Computed values

Calculations on ZnMg₄O₅ (R3̄m) with SevenNet-l3i5 (machine-learned potential) yield a formation energy per atom of -2.42 eV/atom.

Calculations on Cd₃SSeTe (Imm2) with PBE yield a formation energy per atom of -0.56 eV/atom.

Calculations on orthorhombic ZnSiN2 (Pna21) with PBE yield a formation energy per atom of -0.78 eV/atom.

Calculations on TiZrN (Pmn2₁) with PET-OMat-S (machine-learned potential) yield a formation energy per atom of -1.28 eV/atom.

Calculations on Ga2AlInO6 (R3) with r2SCAN yield a formation energy per atom of -2.29 eV/atom.

Calculations on a freestanding sheet of Pt₂Hf₂Se₃S₅ with PET-MAD-S 1.6+D3(BJ) (machine-learned potential) yield a formation energy per atom of -1.03 eV/atom.

In the lab, Sc2O3 (Ia-3) shows a formation enthalpy of -1909.9 kJ/mol (298 K). With PBE, we obtain for Sc2O3 (R-3) (remark: doubtful: it includes the strain energy of another functional's geometry) a formation energy per atom of -3.47 eV/atom.

Calculations on a sheet of Hf2Pt2Se7S with PET-MAD-S 1.6+D3(BJ) (machine-learned potential) yield a formation energy per atom of -0.90 eV/atom.

With r2SCAN, we obtain for Ga₃P₂As (I4̄m2) (remark: doubtful: it includes the strain energy of another functional's geometry) a formation energy per atom of -0.47 eV/atom.

Calculations on C14 Os₂Sc with PBEsol yield a formation energy per atom of -0.37 eV/atom.

Calculations on GaAlO3 (R32) with AM05 (remark: doubtful: it includes the strain energy of another functional's geometry) yield a formation energy per atom of -2.42 eV/atom.

With vdW-DF2, we obtain for Zn₆La₂Ge₃ (P6̄2m) a formation energy per atom of -0.38 eV/atom.

With PET-OMat-S+D3(BJ) (machine-learned potential), we obtain for InScN₂ (Pmm2) a formation energy per atom of -0.97 eV/atom.

Calculations on In₄TeSe₂S (P3m1) with MACE-MPA-0+D3(BJ) (machine-learned potential) yield a formation energy per atom of -0.45 eV/atom.

Experiment gives BiPO4 (monoclinic, P21/c) a formation enthalpy of -2.026 eV/atom. Calculations on BiPO₄ (Cmcm) with PBEsol yield a formation energy per atom of -2.04 eV/atom.

With SevenNet-l3i5 (machine-learned potential), we obtain for Ni₄FeCrS₈ (F4̄3m) a formation energy per atom of -0.37 eV/atom.

With PBEsol, we obtain for Sb₄Se₃Te₃ (C2/m) (remark: doubtful: it includes the strain energy of another functional's geometry) a formation energy per atom of -0.16 eV/atom.

Calculations on Cd₃MgO₄ (P3m1) with SevenNet-0 (machine-learned potential) yield a formation energy per atom of -1.41 eV/atom.

With LDA, we obtain for a freestanding sheet of NbHfS₄ (P2/m) (1L) (remark: doubtful: it includes the strain energy of another functional's geometry) a formation energy per atom of -1.36 eV/atom.

Calculations on Al₂Ru₄NbTi (R3̄m) with PET-OMat-S (machine-learned potential) yield a formation energy per atom of -0.69 eV/atom.

With r2SCAN, we obtain for Cu₃Mn₉CN₂ (P3̄m1) (remark: doubtful: it includes the strain energy of another functional's geometry) a formation energy per atom of -0.11 eV/atom.

With PBEsol, we obtain for AlGa₄As₅ (Cm) (remark: doubtful: it includes the strain energy of another functional's geometry) a formation energy per atom of -0.35 eV/atom.

Calculations on Pd4SiGe3 (Pm) with PET-MAD-S 1.6 (machine-learned potential) yield a formation energy per atom of -0.43 eV/atom.

Calculations on CdTeMoO₆ (P4̄2₁m) with r2SCAN+D3(BJ) yield a formation energy per atom of -1.71 eV/atom.